Q: What does PBE0-D3(BJ)//ωB97X-D3(BJ) give for the gas-phase ligand-exchange reaction RhCl(CO)$_2$ + SiH$_2$I$_2$ → RhI(CO)$_2$ + SiH$_2$ClI (remark: not checked against measurements; the saddle lies below the separated products)?
A: The enthalpy barrier at 298 K with respect to the free reactants on the singlet potential energy surface is -68.1 kJ/mol.

Task: estimate the rev-vdW-DF2 result for cyclo-C(CHCH$_3$)CHCHCHCH_ads at the Ru(10-11) surface.
Answer: zero-point energy change on adsorption (ΔZPE) -0.06 eV, net atoms-in-molecules (AIM) charge of the adsorbate -0.59 e, work function shift on adsorption at 1 adsorbate per 0.93 nm² -1.03 eV and highest harmonic vibrational frequency of the adsorbate 3069 cm-1

Q: What does rev-vdW-DF2 on r2SCAN+rVV10 geometries give for lone V atom on a substrate-free pristine 1T-TiS$_2$ single layer (remark: the same calculation in r2SCAN+rVV10 missed its lab check)?
A: The adsorption energy at the most stable site, relative to the isolated atom (positive = bound) is 4.99 eV and the relative energy of the permeation transition state (reference: isolated atom) is -3.67 eV.

Task: estimate the PBE0-D3(BJ)//ωB97X-D3(BJ) result for the reactant-side complex (gas-phase oxidative addition, RhCl(PF3)2 + NH3 → RhH(NH2)Cl(PF3)2) (spin singlet) (remark: not checked against measurements).
Answer: enthalpy at 298 K with respect to the infinitely separated reactants -149.3 kJ/mol

Task: estimate the optB88-vdW//r2SCAN+rVV10 result for the reaction [C4H9S]* + Ru(tmm)(CO)3 → [C4H9S]Ru(tmm)(CO)2* + CO (Ru(tmm)(CO)3 = tricarbonyl(trimethylenemethane)ruthenium) at a full inhibitor layer of butanethiol (bound by BuSH → C4H9S* + ½ H2; 6.1 per nm²), less one molecule per cell, on bare Cu(111) (1.48 nm² cell) (remark: not checked against measurements; a higher saddle may lie on the way; from a constrained structure, not a true saddle).
Answer: apparent activation energy relative to the separated reactants 2.20 eV and ΔE‡ (from the adsorbed state) 2.96 eV

Q: What does transition-state theory on r2SCAN+rVV10 give for the ligand transfer F* + SiCl4 → Cl* + SiFCl3, which hands Cl to a top Al atom (originally bonded to 5 F) on glassy AlF$_3$ (surface area of 1.39 nm² per cell) (remark: this method missed its lab check on barriers; a higher saddle may lie on the way; one site of one small amorphous model; the barrier may be largely the molecule's release from another site)?
A: The log10 of the rate of passing over the activation barrier in s⁻¹ per available site, gas reactant at 1 Torr, 150 °C is -4.6, the log10 of the rate of passing over the activation barrier in s⁻¹ per available site, gas reactant at 1 Torr, 250 °C is -3.6, the log10 of the rate of passing over the activation barrier in s⁻¹ per available site, gas reactant at 1 Torr, 350 °C is -2.9, the log10 of the rate coefficient in s⁻¹ for crossing the activation barrier from the adsorbed state, 150 °C is -1.4, the log10 of the rate coefficient in s⁻¹ for crossing the activation barrier from the adsorbed state, 250 °C is 1.1 and the log10 of the rate coefficient in s⁻¹ for crossing the activation barrier from the adsorbed state, 350 °C is 2.8.

Task: estimate the B2GP-PLYP-D3(BJ)//ωB97X-D3(BJ) result for gaseous NiO (name: nickel monoxide) (remark: this method's mean absolute error is over its lab check's limit; the double hybrid and the other functionals disagree; spin-contaminated).
Answer: adiabatic ionisation energy 8.37 eV

Task: estimate the r2SCAN on r2SCAN+rVV10 geometries result for a surface C atom (bonded to 3 H, and to N of the adsorbate; 5.4 Å above the adsorbate-free surface's top heavy atom) beside reacted Sn(NMe2)4 (split into C4H12N2Sn (with no bond to the surface), C2H6N (on Si) and C3H9N (with CH3 from the slab, with no bond to the surface)) on TMS-functionalized α-cristobalite SiO$_2$(101) with 2.4 O-TMS and 2.4 OH per nm² (adsorbate coverage of 0.61 per nm²) (remark: one of several forms of this termination; other products may be lower).
Answer: ground-state Bader charge of C 0.32 e and Bader charge of C with the core hole (hole charge included) -0.79 e

Task: estimate the HSE06 (partly with r2SCAN force constants) + T-matrix and Boltzmann transport result for interstitial Li in zinc-blende GeSi (F-43m) (ordered model, charge +1, no free-carrier scattering, 1e20 defects/cm³) (remark: the same calculation in r2SCAN missed its lab check on dopants that give free carriers; the real, disordered material conducts heat much less well).
Answer: suppression of the phonon thermal conductivity at 300 K 16 % and 300 K thermal resistivity rise due to defects 1.5 m K/kW

Task: estimate the HSE06 on r2SCAN+rVV10 geometries result for an unsupported (010) nanosheet comprising 8 cationic layers of orthorhombic Pca21-ZrO$_2$ (c-axis polarization, 2 H$_2$O added to each side of the slab, in-plane cell area 27 Å²) (remark: not checked against measurements; sensitive to the arrangement of H; the k-mesh can miss a band edge).
Answer: ionisation energy (mean of both faces) 8.00 eV, χ (mean of both faces) 2.42 eV and calculated band gap (counting any surface states) 5.6 eV

Q: What does r2SCAN+rVV10//rev-vdW-DF2 give for the elementary step Ta(NH$_3$)Cl$_4$* → Ta(NH$_3$)Cl$_3$* + Cl* on the N-terminated (10-11) surface of ε-phase TaN (remark: this method puts whole depositions too far uphill)?
A: The reaction energy at infinite separation of the adsorbed species is -1.18 eV.

Q: What does scalar-relativistic LDA give for an isolated pair of neutral Mg and Au atoms (lowest electronic state found, relative to the separate atoms) (remark: not checked against measurements)?
A: The two-body interaction energy at 1.2 Å separation is 46.66 eV, the two-body interaction energy at 1.3 Å separation is 29.55 eV, the two-body interaction energy at 1.4 Å separation is 18.52 eV, the two-body interaction energy at 1.5 Å separation is 11.29 eV, the two-body interaction energy at 1.6 Å separation is 6.499 eV and the two-body interaction energy at 1.8 Å separation is 1.160 eV.

Q: What does PBE0-D3(BJ)//ωB97X-D3(BJ) give for the gas-phase ion-pair formation e⁻ + HfCl4(NH3) → HfCl3(NH3)⁺ + Cl⁻ + e⁻ (remark: not checked against measurements)?
A: The thermochemical threshold at 0 K is 7.43 eV.

Q: What does r2SCAN give for Al migration by the vacancy mechanism in TaC (Fm-3m) (on Ta's site, paired with a vacancy of Ta)?
A: The q$_{Bader}$(Al) at the transition state is 2.43 e, the magnetic moment of Al at the transition state is 0.0 μ_B, the saddle-point relaxation volume is 3.6 Å^3, the d$_{min}$(Al-C) at the TS is 2.00 angstrom and the d$_{min}$(Al-Ta) at the TS is 2.57 angstrom.

Q: What does LAK on r2SCAN geometries give for an H atom (of a hydroxyl; nearest O at 0.986 and 1.75 Å; its O has Zn at 1.97 Å (which has 4 O), In at 2.13 Å (6 O)) at interstitial H (charge +1; as a hydroxyl; nearest metals Zn at 2.6 Å, In at 2.6 Å, In at 2.8 Å, Zn at 2.8 Å and Ga at 3.0 Å) in amorphous In-Ga-Zn-O (In:Ga:Zn = 1:1:2) (remark: such values missed their lab check, which had only other elements; a learned potential made the glass)?
A: The C_Q (e²qQ/h) of ²H is 0.225 MHz and the quadrupolar asymmetry parameter η$_Q$ is 0.12.

Q: What does RPBE ΔSCF on r2SCAN+rVV10 geometries give for an N atom (bonded to 2 C and Si, and to Mo of the surface; one of 2 alike) of intact adsorbed SiMe2(NMe2)2 on (110) surface of molybdenum with a 2×1 superstructure of oxygen in threefold hollows at half-monolayer coverage (adsorbate coverage of 0.89 per nm²) (remark: not checked against measurements)?
A: The N 1s core-level shift (CLS) referenced to N with 2 C and one Si as neighbors in the free SiMe2(NMe2)2 molecule, with the adsorbate-free substrate's work function added is -0.04 eV.

Task: estimate the ωB97X-D3(BJ) result for gaseous HfMeCl2⁻ (singlet, anion of: dichloro(methyl)hafnium).
Answer: R_Hf–C 2.228 angstrom, centre-to-ligand Hf–Cl distance 2.403 angstrom, θ$_{min}$(C–Hf–Cl) 108 °, largest angle subtended at Hf by C and Cl 117 ° and θ(Cl–Hf–Cl) 135 °

Q: What does HSE06 give for Ge7 Re3 (Cmcm) (r²SCAN geometry, a < b < c setting)?
A: The average Fermi velocity is 3.42 ×10⁵ m/s.

Task: estimate the transition-state theory on r2SCAN+rVV10 result for Ge2H6 adsorbed on Si(100)-(2×1):H with one H per dimer atom (1.18 nm² surface unit cell, gas-phase pressure of 10 Pa) (remark: not checked against measurements).
Answer: log₁₀ of the equilibrium fractional surface coverage of the undissociated molecule at 250 °C, reactions excluded -9.2

Q: What does harmonic transition-state theory on optB88-vdW//rev-vdW-DF2 give for Mo(NH$_2$)Cl$_4$* decomposition to Mo(NH)Cl$_4$* + H* over Mo/N-terminated β-Mo$_2$N(001) (remark: the same calculation in rev-vdW-DF2 missed its lab check on barriers)?
A: The log10(k$_f$/s⁻¹) at 200 °C is 0.8, the log10(k$_f$/s⁻¹) at 300 °C is 3.0, the log10(k$_f$/s⁻¹) at 400 °C is 4.5 and the log10 of the backward rate constant in site⁻¹ s⁻¹ at 300 °C and unit coverages is 1.8.

Q: What does PBEsol give for In-doped SrTiO$_3$ perovskite with 1 In on Ti sites and 1 interstitial hydrogen per 8 f.u. (lowest-energy configuration found, zero stress, space group P1) (remark: not checked against measurements)?
A: The lowest zone-centre optical mode frequency (41-atom cell, LO–TO splitting neglected) is 45 cm-1 and the frequency of the highest zone-center optical mode (41 atoms per cell, no LO/TO splitting) is 2680 cm-1.

Q: What does scalar-relativistic r2SCAN give for an isolated pair of neutral P and Mo atoms (lowest electronic state found, classical scattering by the repulsive part of the potential, P striking Mo at rest, by laboratory energy) (remark: not checked against measurements)?
A: The S$_n$(E = 132 eV) is 186 eV Å², the S$_n$(E = 397 eV) is 339 eV Å², the S$_n$(E = 1323 eV) is 557 eV Å² and the S$_n$(E = 3968 eV) is 802 eV Å².

Task: estimate the rev-vdW-DF2 result for a 4-atom Cu cluster on β-Si3N4(0001) with 6.0 Si-H and 6.0 NH per nm² (most stable configuration found, no reaction with the surface) (remark: the same calculation in r2SCAN+rVV10 missed its lab check; rests on an intact structure that is metastable against reacting with the surface; the flat form isn't level).
Answer: −E$_{form}$ per atom of the adsorbed cluster, relative to isolated adatoms (positive = stable) 1.30 eV, binding energy of one atom to the rest of the adsorbed cluster, relative to an isolated adatom (positive if bound) 1.87 eV, excess energy per atom relative to the bulk metal 1.70 eV, average binding energy per atom of the supported cluster, free-atom reference (positive = bound) 1.90 eV and fragmentation energy into adsorbed clusters of 2 and 2 atoms 0.63 eV

Task: estimate the HSE06 ΔSCF on r2SCAN geometries result for a Ca-for-Al substitution in wurtzite AlN (charge -1, atom: Al with 4 N at 1.82 to 1.91 Å, 3.2 Å from the defect) (remark: such values missed their lab check, which had only other elements).
Answer: Al 2p core-level shift relative to the perfect crystal -0.68 eV

Q: What does r2SCAN-D4/SMD//B3LYP-D4 give for the rupture of the silicon–silicon bond in a Si(SiH$_3$)F$_2$-SiH$_3$ cluster representing silicon by HF together with acetic acid in aqueous medium (with 3 extra water molecules treated explicitly, 1 mol L⁻¹ preassembled etchant, via an associative pathway) (remark: this method missed its lab check)?
A: The Gibbs free energy of the reactant complex relative to the separated reactants at 25 °C is 20.2 kJ/mol, the free energy of activation from the separated reactants to the first transition state at 25 °C (Si–F bond formation with 2 hydrogen transfers) is 21.8 kJ/mol, the free energy of intermediate 1 (adduct) at 25 °C with respect to the separated reactants is 11.8 kJ/mol, the Gibbs free energy change at 25 °C from the separated reactants to the second intermediate, with the bond broken and a new group bonded to the central atom is 69.0 kJ/mol and the G(product complex) − G(separated reactants) at 25 °C is -103.9 kJ/mol.

Q: What does binary-encounter-Bethe (BEB) theory on Hartree-Fock orbitals with an ωB97M-V threshold give for gaseous PHMe2 (name: dimethylphosphine) (remark: not checked against measurements)?
A: The Maxwellian electron-impact ionization rate coefficient at T$_e$ = 2 eV is 3.6e-16 m³/s, the Maxwellian electron-impact ionization rate coefficient at T$_e$ = 3 eV is 2.5e-15 m³/s, the Maxwellian electron-impact ionization rate coefficient at T$_e$ = 5 eV is 1.5e-14 m³/s and the Maxwellian electron-impact ionization rate coefficient at T$_e$ = 10 eV is 7.3e-14 m³/s.

Task: estimate the DD-PBE0 on HSE06 geometries result for an oxygen–silicon divacancy in sinoite (Si$_2$N$_2$O) (charge -1, spin 1/2, about C1 symmetry, nucleus: O with 2 Si at 1.61 to 1.63 Å, 2.79 Å from the atom with the most spin).
Answer: ¹⁷O hyperfine coupling (A$_{xx}$ + A$_{yy}$ + A$_{zz}$)/3 3.08 MHz, anisotropic ¹⁷O hyperfine coupling constant b (A∥ = a + 2b) -0.26 MHz, ¹⁷O quadrupole coupling constant -5.50 MHz and Voronoi atomic spin population ρ -0.001 electrons

Task: estimate the r2SCAN+rVV10 result for the reaction 1/2 I2(g) → I(surface) on clean Ag(111) surface after uptake of 3.5 I atoms/nm² (surface area of 0.86 nm² per cell) (remark: this method missed its lab check).
Answer: integral reaction energy at this coverage, averaged from zero coverage -1.87 eV and average reaction energy from 1.2 per nm² to this coverage -1.88 eV

Q: What does r2SCAN give for the hcp Ti(0001) / Si-terminated fluorite CoSi2(111) junction (stack given from the bottom upwards, 12:7 matched surface cells, coherency strain up to 1.1%, azimuthal misorientation 11° between successive crystals' close-packed rows) (remark: this method missed its lab check; an idealized interface)?
A: The interfacial work of adhesion, CoSi$_2$ overlayer on Ti is 3.83 J/m^2.

Q: What does HISS give for an In-site vacancy in CuAu-I ordered InGaAs$_2$ (total magnetic moment 2 μB for q = -1 and 1 μB for q = -2) (remark: this method missed its lab check)?
A: The (2-/-) double acceptor level above the valence band is 0.65 eV and the (2-/-) double acceptor level below the conduction band is 0.29 eV.

Q: What does RPBE//r2SCAN+rVV10 give for the reaction Co(CH3COO)* + CH3COOH(g) → Co(CH3COO)2* + 0.5 H2(g) at the added Co atom (originally bonded to 3 Co) on Co(0001) (one adatom) (surface area of 1.31 nm² per cell) (remark: not checked against measurements)?
A: The reaction energy for uptake of the ligand is -0.19 eV.

Q: What does HSE06 on r2SCAN geometries give for an O atom (bonded to 2 In, 1 Ga and 1 Zn; 3.58 Å from the defect) at an O vacancy holding two H (charge +2; as one H on metal and a hydroxyl; the missing O was bonded to 2 In and 2 Zn; nearest metals In at 1.9 Å, In at 2.1 Å, Zn at 2.4 Å, Zn at 3.1 Å and Ga at 3.6 Å) in amorphous InGaZnO4 of low density (5.53 g/cm³) (remark: such values missed their lab check; a learned potential made the glass)?
A: The ¹⁷O quadrupole coupling C_Q (eQV_zz/h) is 2.32 MHz.